Relaxed structures from a DFT study of Au on B's site at the B core of the 30° Shockley partial in BAs (F-43m)

They can include metastable forms and reference structures, such as a clean host or a free molecule. Learned potentials proposed many of the starting structures, and made any amorphous part.

The defect in the dipole's cell (As288AuB287), relaxed in r2SCAN:
576
Lattice="18.0959 -16.6167 0.8433 17.1672 16.6167 -0.6945 0 0 13.5337" pbc="T T T"
As 10.554 7.939 -0.258
B 10.553 5.845 -0.226
B 12.531 8.621 -0.162
B 24.253 8.648 -0.215
B 14.58 3.103 -0.052
As 14.528 5.173 -0.11
As 20.396 5.18 -0.089
B 16.483 5.863 -0.089
B 22.332 5.883 -0.135
As 16.465 7.935 -0.105
As 22.314 7.943 -0.148
B 18.419 8.624 -0.101
As 12.549 10.7 -0.143
As 18.425 10.695 -0.081
B 14.524 11.39 -0.088
B 20.376 11.385 -0.101
As 18.509 2.413 -0.012
B 20.442 3.111 -0.037
As 14.576 13.466 -0.026
As 20.403 13.455 -0.048
B 16.549 14.165 -0.002
As 16.667 -0.353 0.093
As 22.484 -0.346 0.126
B 12.802 0.332 0.08
B 18.599 0.341 0.077
B 24.385 0.376 0.125
As 10.908 -0.385 0.152
B 10.941 -2.469 0.255
B 22.638 -2.424 0.252
As 24.702 -5.877 0.397
B 9.05 -5.297 0.397
As 9.053 -3.278 0.393
As 7.087 -5.928 0.493
B 26.681 -5.168 0.502
As 26.677 -3.072 0.468
B 5.176 -2.47 0.601
As 5.229 -0.37 0.734
B 28.698 -2.392 0.763
B 3.347 0.353 0.817
As 34.776 -0.357 0.954
B 32.86 0.353 0.996
As 3.546 2.435 1
As 28.831 -0.303 1.111
B 5.551 3.11 1.079
As 5.593 5.186 1.157
B 29.104 3.183 1.277
As 29.132 5.235 1.309
B 7.58 5.848 1.325
B 9.568 8.645 1.403
As 9.65 2.363 1.501
As 27.165 2.535 1.476
As 11.566 5.164 1.5
As 23.311 5.207 1.549
B 25.232 5.953 1.456
As 13.52 7.934 1.543
As 25.227 7.988 1.457
B 11.61 3.088 1.568
B 23.343 3.138 1.598
As 17.469 5.173 1.614
B 13.532 5.858 1.563
B 19.414 5.866 1.602
As 19.394 7.934 1.587
B 15.484 8.624 1.583
B 21.339 8.627 1.555
As 15.497 10.699 1.604
As 21.339 10.688 1.572
B 17.459 11.391 1.62
As 8.096 -0.561 1.743
As 15.576 2.41 1.667
As 21.421 2.423 1.664
B 17.519 3.103 1.666
As 17.503 13.465 1.677
B 19.459 14.163 1.669
As 15.787 -14.174 1.835
B 17.746 -13.475 1.831
As 13.75 -0.361 1.806
As 19.573 -0.352 1.792
As 25.37 -0.304 1.824
B 9.907 0.313 1.81
B 15.68 0.341 1.777
B 21.485 0.348 1.779
As 17.793 -11.403 1.898
B 13.908 -10.698 1.947
B 19.756 -10.715 1.92
As 19.774 -8.641 1.95
B 15.861 -7.945 1.942
As 15.847 -5.878 1.935
B 17.792 -5.188 1.928
As 11.915 -3.14 1.949
As 17.747 -3.118 1.883
B 13.84 -2.431 1.889
B 19.688 -2.425 1.887
As 13.915 -8.635 1.97
B 21.739 -7.956 1.997
As 21.731 -5.879 1.984
B 11.945 -5.206 1.988
As 23.658 -3.105 1.99
As 25.694 -8.672 2.148
B 10.018 -7.97 2.074
As 10.014 -5.923 2.082
B 23.694 -5.185 2.051
B 8.07 -2.566 2.075
B 25.612 -2.373 2.057
As 27.679 -5.876 2.226
B 6.115 -5.245 2.208
As 6.129 -3.196 2.245
B 27.15 0.576 2.164
B 29.665 -5.205 2.376
As 29.705 -3.121 2.44
B 6.349 0.318 2.405
B 31.711 -2.445 2.512
As 2.391 -0.36 2.489
B 0.475 0.35 2.53
As 31.905 -0.357 2.666
B 30.023 0.346 2.726
As 6.556 2.385 2.765
As 30.077 2.452 2.902
B 28.164 5.928 3.025
B 8.579 3.026 3.095
B 26.202 3.299 3.13
As 8.579 5.133 3.062
As 26.198 5.306 3.126
As 10.556 7.94 3.125
B 10.556 5.845 3.157
B 22.332 5.886 3.248
As 22.315 7.948 3.236
B 12.53 8.628 3.218
B 24.255 8.653 3.171
As 12.547 10.713 3.236
As 12.622 2.4 3.31
As 24.32 2.465 3.29
B 14.575 3.099 3.335
B 20.441 3.113 3.348
As 14.526 5.17 3.275
As 20.396 5.182 3.296
B 16.482 5.862 3.296
As 16.465 7.934 3.279
B 18.419 8.625 3.282
As 18.428 10.697 3.301
B 14.523 11.394 3.296
B 20.381 11.389 3.281
As 20.418 13.461 3.332
B 24.351 0.37 3.446
As 18.509 2.414 3.373
As 14.571 13.47 3.358
B 16.545 14.166 3.384
As 18.703 -14.176 3.511
B 20.678 -13.477 3.541
As 16.672 -0.352 3.481
As 22.466 -0.338 3.491
B 12.745 0.332 3.486
B 18.596 0.342 3.468
B 14.846 -13.465 3.555
As 14.877 -11.395 3.616
As 20.731 -11.405 3.613
B 16.827 -10.707 3.601
As 16.839 -8.636 3.629
B 18.793 -7.948 3.637
As 18.781 -5.877 3.629
B 14.867 -5.189 3.627
As 14.826 -3.122 3.584
As 20.69 -3.116 3.604
B 10.927 -2.456 3.643
B 16.76 -2.424 3.562
B 22.636 -2.411 3.634
As 10.812 -0.392 3.558
B 22.708 -10.726 3.679
As 11.001 -8.645 3.737
As 22.731 -8.643 3.704
B 12.942 -7.947 3.674
As 12.929 -5.887 3.668
B 20.735 -5.188 3.655
B 24.706 -7.959 3.805
As 24.712 -5.862 3.775
B 9.025 -5.23 3.787
As 9.015 -3.165 3.787
As 26.702 -3.038 3.82
As 7.082 -5.915 3.88
B 26.689 -5.146 3.867
B 5.206 -2.472 3.982
B 27.234 0.576 3.996
B 28.74 -2.395 4.125
As 5.345 -0.388 4.092
B 3.42 0.344 4.17
As 34.765 -0.356 4.355
As 29.001 -0.318 4.373
B 32.851 0.351 4.393
As 3.56 2.43 4.375
B 5.558 3.105 4.452
As 5.598 5.186 4.535
B 29.137 3.199 4.624
As 27.213 2.534 4.702
As 29.144 5.245 4.682
B 7.583 5.849 4.705
B 25.239 5.943 4.842
As 25.231 7.984 4.844
B 9.568 8.654 4.782
As 9.624 2.354 4.891
As 11.56 5.16 4.886
As 23.312 5.211 4.933
B 13.528 5.856 4.945
As 13.518 7.933 4.923
B 21.336 8.627 4.939
As 25.532 -0.272 5.045
As 15.579 2.411 5.05
As 21.426 2.426 5.048
B 11.597 3.079 4.954
B 23.345 3.145 4.978
As 17.469 5.175 4.998
B 19.413 5.867 4.986
As 19.393 7.934 4.971
B 15.484 8.623 4.965
As 15.499 10.698 4.984
As 21.335 10.687 4.958
B 17.461 11.39 5.002
B 19.466 14.163 5.047
B 17.52 3.105 5.051
As 17.508 13.464 5.056
As 15.791 -14.173 5.223
B 17.749 -13.472 5.22
As 13.766 -0.36 5.175
As 19.585 -0.349 5.181
B 9.8 0.302 5.248
B 15.688 0.341 5.153
B 21.505 0.352 5.161
As 17.795 -11.4 5.283
B 13.917 -10.691 5.326
B 19.758 -10.71 5.305
As 19.778 -8.635 5.333
B 15.865 -7.941 5.326
As 15.85 -5.875 5.319
B 17.795 -5.184 5.312
As 11.918 -3.141 5.326
As 17.751 -3.115 5.268
B 13.843 -2.431 5.268
B 19.694 -2.421 5.272
As 13.92 -8.63 5.353
B 10.02 -7.972 5.443
B 21.744 -7.948 5.38
As 10.016 -5.926 5.444
As 21.741 -5.868 5.366
B 11.947 -5.207 5.366
B 23.709 -5.169 5.43
As 23.684 -3.083 5.362
B 25.65 -2.345 5.41
As 25.696 -8.667 5.529
B 8.043 -2.558 5.544
As 27.679 -5.862 5.603
B 6.108 -5.245 5.598
As 6.114 -3.201 5.646
B 29.664 -5.199 5.759
As 29.707 -3.115 5.827
As 2.425 -0.36 5.849
B 6.235 0.337 5.846
B 31.705 -2.439 5.9
As 8.036 -0.556 5.91
B 0.512 0.351 5.892
As 31.853 -0.345 6.063
B 29.927 0.381 6.115
As 6.529 2.397 6.16
As 30.049 2.467 6.285
As 8.573 5.136 6.447
B 28.173 5.923 6.403
B 8.568 3.032 6.482
B 26.258 3.177 6.47
As 26.23 5.242 6.486
B 10.553 5.848 6.54
As 10.554 7.944 6.507
B 24.25 8.658 6.546
B 22.331 5.887 6.63
As 22.314 7.947 6.617
B 12.531 8.624 6.597
As 12.55 10.704 6.613
B 24.491 0.411 6.742
As 12.63 2.401 6.69
As 24.347 2.468 6.656
B 14.579 3.104 6.716
B 20.444 3.112 6.732
As 14.528 5.174 6.658
As 20.396 5.181 6.679
B 16.482 5.864 6.68
As 16.464 7.936 6.663
B 18.418 8.626 6.667
As 18.424 10.697 6.687
B 14.526 11.391 6.675
B 20.375 11.387 6.667
As 14.581 13.466 6.735
As 20.402 13.457 6.72
As 22.559 -0.332 6.84
B 12.8 0.333 6.85
As 18.511 2.414 6.757
B 16.555 14.166 6.762
As 18.714 -14.175 6.891
B 14.835 -13.466 6.94
B 20.687 -13.478 6.92
B 16.76 -2.422 6.946
As 10.907 -0.385 6.921
As 16.67 -0.352 6.868
B 18.603 0.343 6.855
As 14.875 -11.394 7
As 20.735 -11.405 6.993
B 16.827 -10.706 6.985
As 16.841 -8.634 7.012
B 18.797 -7.945 7.021
As 18.787 -5.872 7.011
B 14.866 -5.187 7.01
B 20.745 -5.182 7.037
As 14.824 -3.119 6.968
As 20.708 -3.107 6.984
B 10.94 -2.468 7.022
B 22.665 -2.406 7.01
B 22.712 -10.728 7.06
As 10.998 -8.64 7.119
As 22.734 -8.643 7.086
B 12.942 -7.946 7.057
As 12.926 -5.884 7.052
B 24.708 -7.957 7.186
As 24.714 -5.859 7.157
B 9.05 -5.295 7.163
B 26.69 -5.141 7.249
As 9.053 -3.277 7.161
As 26.702 -3.029 7.202
As 7.085 -5.922 7.258
B 5.175 -2.468 7.37
B 28.728 -2.392 7.517
As 5.228 -0.368 7.503
B 3.345 0.354 7.585
As 34.799 -0.356 7.713
B 32.895 0.354 7.742
As 28.962 -0.312 7.799
As 3.545 2.435 7.767
B 5.551 3.111 7.846
As 5.593 5.188 7.924
B 29.13 3.2 8.029
As 29.146 5.247 8.073
B 7.58 5.85 8.09
As 27.191 2.583 8.175
B 25.24 5.951 8.191
As 25.231 7.986 8.205
B 9.565 8.654 8.165
As 9.649 2.364 8.268
B 11.609 3.089 8.335
As 11.565 5.167 8.267
As 23.319 5.211 8.307
B 13.53 5.862 8.329
As 13.517 7.939 8.308
B 15.482 8.627 8.35
B 21.34 8.627 8.323
As 21.339 10.688 8.339
As 15.577 2.411 8.435
As 21.441 2.426 8.424
B 17.521 3.104 8.434
B 23.358 3.144 8.355
As 17.47 5.174 8.381
B 19.416 5.867 8.37
As 19.395 7.934 8.354
As 15.494 10.702 8.371
B 17.457 11.393 8.388
As 17.5 13.466 8.446
B 19.458 14.163 8.438
As 8.095 -0.561 8.512
As 25.455 -0.306 8.485
B 15.681 0.341 8.546
B 21.566 0.354 8.532
B 27.276 0.593 8.504
As 15.794 -14.171 8.602
B 17.751 -13.472 8.6
As 17.758 -3.112 8.648
As 13.751 -0.36 8.575
As 19.622 -0.347 8.553
B 9.905 0.314 8.578
As 17.797 -11.4 8.665
B 13.918 -10.689 8.711
B 19.759 -10.712 8.687
As 13.921 -8.629 8.736
As 19.778 -8.637 8.716
B 15.867 -7.94 8.708
As 15.852 -5.873 8.701
As 21.741 -5.873 8.749
B 17.799 -5.182 8.693
As 11.915 -3.14 8.716
B 13.841 -2.431 8.656
B 19.705 -2.419 8.652
B 10.021 -7.969 8.837
B 21.744 -7.952 8.763
As 10.015 -5.923 8.847
B 11.946 -5.205 8.754
B 23.706 -5.18 8.816
As 23.683 -3.098 8.752
B 8.069 -2.566 8.843
B 25.648 -2.37 8.813
As 25.693 -8.668 8.913
As 27.675 -5.862 8.99
B 6.115 -5.246 8.976
As 6.128 -3.196 9.013
B 29.669 -5.217 9.133
As 29.721 -3.148 9.195
B 6.347 0.319 9.173
B 31.722 -2.448 9.275
As 2.389 -0.36 9.26
B 0.472 0.35 9.302
As 31.954 -0.359 9.411
B 30.082 0.339 9.449
As 6.555 2.385 9.532
As 30.061 2.444 9.674
As 8.578 5.134 9.828
B 28.169 5.934 9.787
B 8.578 3.026 9.862
B 26.204 3.33 9.876
As 26.198 5.327 9.868
B 10.554 5.848 9.923
As 10.553 7.944 9.891
B 24.261 8.64 9.933
As 14.525 5.173 10.041
B 22.341 5.881 10.013
As 16.464 7.935 10.046
As 22.318 7.943 10.002
B 12.528 8.629 9.986
B 18.419 8.626 10.049
As 12.543 10.711 10.006
B 20.381 11.388 10.049
As 12.621 2.4 10.076
As 18.518 2.414 10.137
As 24.335 2.485 10.051
B 14.575 3.101 10.101
B 20.453 3.11 10.112
As 20.403 5.179 10.061
B 16.481 5.863 10.062
As 18.427 10.698 10.069
B 14.519 11.394 10.065
As 14.566 13.47 10.13
As 20.417 13.46 10.1
As 16.686 -0.351 10.242
B 18.62 0.343 10.226
B 24.491 0.396 10.235
B 16.54 14.166 10.155
As 18.701 -14.177 10.28
B 14.834 -13.467 10.324
B 20.676 -13.479 10.31
As 14.83 -3.119 10.349
B 16.766 -2.422 10.326
As 10.811 -0.392 10.324
As 22.558 -0.338 10.261
B 12.743 0.332 10.252
As 14.876 -11.394 10.384
As 20.729 -11.407 10.38
B 16.827 -10.707 10.368
B 22.706 -10.729 10.446
As 16.84 -8.634 10.396
B 12.945 -7.942 10.44
B 18.795 -7.947 10.403
As 12.932 -5.883 10.434
As 18.785 -5.874 10.394
B 14.871 -5.186 10.392
B 20.742 -5.188 10.421
As 20.705 -3.11 10.368
B 10.927 -2.456 10.409
B 22.665 -2.418 10.403
As 11.004 -8.64 10.502
As 22.728 -8.648 10.471
As 24.706 -5.873 10.545
B 24.702 -7.965 10.571
As 7.086 -5.923 10.645
B 9.026 -5.232 10.553
B 26.679 -5.152 10.643
As 9.015 -3.167 10.553
As 26.7 -3.044 10.617
Au 27.013 0.41 10.634
B 5.205 -2.474 10.75
B 28.779 -2.474 10.896
As 5.343 -0.389 10.862
B 3.416 0.343 10.941
As 29.155 -0.453 11.086
As 34.755 -0.357 11.132
As 3.558 2.428 11.142
B 32.833 0.348 11.172
B 5.557 3.103 11.219
As 5.596 5.183 11.302
B 29.117 3.215 11.404
As 27.157 2.701 11.538
As 29.15 5.257 11.45
B 7.581 5.846 11.472
B 25.244 5.929 11.614
As 25.234 7.974 11.613
B 9.564 8.648 11.552
As 9.623 2.354 11.657
B 11.597 3.08 11.72
As 11.559 5.161 11.651
As 23.316 5.205 11.703
B 13.527 5.857 11.712
As 13.517 7.935 11.692
As 19.394 7.933 11.736
B 15.483 8.624 11.733
B 21.339 8.624 11.705
As 21.337 10.684 11.724
As 15.581 2.411 11.814
As 21.433 2.423 11.814
B 17.523 3.104 11.814
B 23.352 3.138 11.75
As 17.471 5.174 11.763
B 19.416 5.865 11.751
As 15.496 10.698 11.753
B 17.46 11.39 11.77
As 17.505 13.464 11.825
B 19.464 14.162 11.816
As 13.768 -0.36 11.938
As 19.603 -0.35 11.937
B 15.691 0.341 11.913
B 21.536 0.35 11.924
As 15.777 -14.176 11.993
B 17.739 -13.476 11.988
As 17.754 -3.113 12.032
B 13.844 -2.431 12.032
B 19.699 -2.422 12.035
B 9.8 0.301 12.014
As 17.789 -11.405 12.051
B 13.92 -10.679 12.093
B 19.751 -10.718 12.072
As 13.923 -8.623 12.12
As 19.77 -8.646 12.1
B 21.732 -7.966 12.147
B 15.867 -7.937 12.093
As 15.852 -5.872 12.085
As 21.724 -5.893 12.134
B 11.947 -5.208 12.132
B 17.797 -5.183 12.077
As 11.919 -3.142 12.092
As 23.65 -3.147 12.144
As 25.375 -0.435 12.128
B 10.021 -7.975 12.21
As 10.016 -5.928 12.211
B 23.68 -5.214 12.202
As 25.692 -8.672 12.297
B 8.044 -2.56 12.31
B 25.603 -2.46 12.252
As 27.671 -5.872 12.38
B 6.111 -5.253 12.364
As 6.115 -3.205 12.412
B 29.659 -5.219 12.543
As 29.704 -3.143 12.62
As 2.417 -0.361 12.62
B 6.236 0.336 12.613
B 31.693 -2.447 12.678
As 8.037 -0.557 12.675
B 0.5 0.349 12.667
As 31.808 -0.349 12.852
B 29.846 0.373 12.916
As 6.529 2.397 12.927
As 30.014 2.458 13.058
B 8.568 3.031 13.25
As 8.573 5.135 13.214
B 28.164 5.92 13.177
B 26.227 3.195 13.308
As 26.213 5.251 13.298
As 24.326 2.447 13.444
As 12.631 2.401 13.455
As 18.709 -14.178 13.658
B 14.813 -13.475 13.709
B 20.683 -13.481 13.687
As 14.823 -3.119 13.733
B 16.759 -2.424 13.71
As 14.864 -11.4 13.767
As 20.732 -11.409 13.76
B 16.82 -10.712 13.753
B 22.708 -10.734 13.828
As 16.836 -8.639 13.78
B 18.79 -7.952 13.788
B 12.939 -7.948 13.825
As 12.925 -5.886 13.819
As 18.779 -5.879 13.779
B 14.865 -5.188 13.777
B 20.733 -5.194 13.805
As 20.689 -3.119 13.754
As 22.727 -8.652 13.854
As 10.995 -8.642 13.889
B 24.702 -7.968 13.957
